First-principles data

[PET-OMAD-S (machine-learned potential)] rock-salt lanthanum nitride in Fm-3m: aggregate compressional wave velocity VP = 5.932 km/s, polycrystalline transverse sound velocity = 2.744 km/s, Debye temperature from elastic wave velocities = 348.2 K; vs expt.: Debye temperature = 300 K (B1, calorimetric, computed per mole of metal atoms only, low-temperature specific heat)
[MACE-MPA-0 (machine-learned potential)] B2 RuAl: aggregate compressional wave velocity VP = 6.707 km/s, polycrystalline transverse sound velocity = 3.931 km/s, Debye temperature from elastic wave velocities = 543.3 K
[PET-OMat-S (machine-learned potential)] HfCu in Pm-3m: aggregate compressional wave velocity VP = 3.700 km/s, polycrystalline transverse sound velocity = 1.566 km/s, Debye temperature from elastic wave velocities = 205.3 K
[MACE-MPA-0 (machine-learned potential)] ReTiPb2O6 in Fm-3m: aggregate compressional wave velocity VP = 4.998 km/s, polycrystalline transverse sound velocity = 2.354 km/s, Debye temperature from elastic wave velocities = 335.4 K